## MgRh3C (space group Pm-3m)
r²SCAN results
free-carrier plasma frequency: 4.19 eV
root-mean-square Fermi velocity: 3.57 ×10⁵ m/s
λ × ρ$_{0}$: 10.7 ×10⁻¹⁶ Ω m²